Formula; Symmetry; System; Method; Absorption efficiency at 1064 nm; Wavelength of the disc's resonance [nm]; Disc's absorption efficiency at its resonance
perovskite MoSrO3; #221; wavelength: 1064, diameter: 100, height: 30; FDTD; 0.47; 877; 6.32